DFT results

[HSE06@PBE] BiOF (bismuth oxyfluoride), two-dimensional (2D) nanosheet: E_vac − E_VBM = 7.94 eV
[HSE06+D3] triclinic C12H4P2Se2 in P-1, under 4 GPa: maximum first-shell C–neighbour separation r_max = 1.544 angstrom, volume strain εV = -22.21 %
[r2SCAN meta-GGA] cubic Zn2NF (zinc nitride fluoride) in Fd-3m: ρ = 6.199 g/cc, average distance from each atom to its closest neighbor = 2.155 angstrom, lattice parameter a = 8.887 angstrom, mean Zn-site bond distance (CN = 6) = 2.233 angstrom
[DFT-LDA] monoclinic BaGe3Te4 in Pm, under biaxial strain of -0.75% in the (100) plane: calculated bandgap = 0.47 eV
[GGA-PBEsol] rhombohedral Cu3KS2 in R-3m: electronic DOS in a window of about ±0.2 eV centered on the Fermi energy = 0.133 states/eV per atom
[HSE06 hybrid DFT] orthorhombic Sn4Mo3ReW4 in Amm2, under biaxial strain of -0.75% in the (100) plane: volume = 18.1 Å3/atom
[MACE-MPA-0 (machine-learned potential)] hexagonal AuAgEu2As2 in P-6m2, uniaxially strained by +2% along [1-100]: volume = 24.4 Å3/atom
[HSE06 hybrid DFT] monoclinic NiCuPt10 in P2/m: calculated bandgap = 0.00 eV
[r2SCAN meta-GGA] tetragonal Cd2CuV in P4/mmm (remark: not the ground state; doubtful): volume = 17.3 Å3/atom
[r2SCAN meta-GGA] cubic Ni3CoSe4 in P-43m, under biaxial strain of -0.5% in the (110) plane: volume = 18.5 Å3/atom
[B3PW91] orthorhombic Ga2Ru in Fddd: calculated smallest valence-to-conduction band gap at the same k-point = 1.822 eV
[GGA-PBEsol] SrPtCd6 in P4/mmm, on the lattice of SrPtIn6: electronic DOS in a window of about ±0.2 eV centered on the Fermi energy = 0.531 states/eV per atom